Calculated properties

At the GGA-PBEsol level, the (11-20) face of MgCdZn$_2$O$_4$ (magnesium cadmium zinc oxide) (P3m1, no. 156) (6.6 Å slab) shows an E$_{surf}$ of 0.96 J/m².

At the GGA-PBEsol level, Si$_2$CGe (R3m, no. 160) shows a volume of 14.9 A^3/atom.

According to GGA-PBEsol, a sheet of HfSSe has a calculated energy gap of 0.77 eV.

According to HSE06@PBE, the (010) face of Ta$_2$O$_5$ (tantalum oxide) (Cmmm, no. 65) (13.1 Å slab) has an ionization potential (IP) of 6.84 eV.

According to GGA-PBE, a sheet of VCl$_3$ (vanadium chloride) has an in-plane ⟨Y$_{2D}$⟩ of 24.89 N/m and a max. atomic spin moment m$_s$ of 2.040 Bohr magnetons.

According to DFT-LDA, the (10-10) face of HfTi$_2$N$_3$ (hafnium titanium nitride) (P-3m1, no. 164) (7.9 Å slab) (remark: doubtful: the average over energy may be far from the value at the Fermi level itself, and can even change the other way) has an average DOS within approximately ±0.2 eV of the Fermi level of 0.510 states/eV per atom.

According to GGA-PBE, the (10-10) face of WN (tungsten nitride) (P6$_3$mc, no. 186) (7.6 Å slab) has an E$_{surf}$ of 1.29 J/m².

At the GGA-PBEsol level, Sc$_3$AlInN$_5$ (scandium aluminum indium nitride) (Cm, no. 8) shows a heat of formation of -1.41 eV/atom.

At the r2SCAN meta-GGA level, the Al$_5$PAs$_4$(11-20) surface (R3m, no. 160) (8.0 Å slab) shows an ionization potential (IP) of 5.72 eV.

According to vdW-DF, the (10-10) face of TaMoN$_2$ (tantalum molybdenum nitride) (P-3m1, no. 164) (10.0 Å slab) (remark: doubtful: it includes the strain energy of another functional's geometry) has an E$_{surf}$ of 2.01 J/m².

According to HSE06@PBE, the (100) face of MgTaNbO$_6$ (magnesium tantalum niobium oxide) (P4$_2$nm, no. 102) (9.5 Å slab) has an E$_{vac}$ − E$_{CBM}$ of 4.33 eV.

At the GGA-PBE level, the (100) surface of AuInAsCl (Pmn21) (6.1 Å film) shows an E$_{surf}$ of -0.09 J/m².